Simulation summary

Task: estimate the r2SCAN+rVV10 result for a surface O atom (bonded to Ti, and to Ti of the adsorbate; 0.4 Å above the adsorbate-free surface's top heavy atom) beside the adsorbed product of the step O-TiCl3* + H2O → O-TiCl2(OH)* + HCl (earlier: TiCl4 binds at O-H and loses Cl as HCl) on hydroxylated anatase TiO2(001) slab with 4.7 terminally bound OH per nm² of surface (coverage 0.78 × 10¹⁴ cm⁻²) (remark: the real surface's full reconstruction is left out; the product may have lower forms).
Answer: O-Ti bond distance 1.88 Å and d(O–Ti_ads) 1.79 Å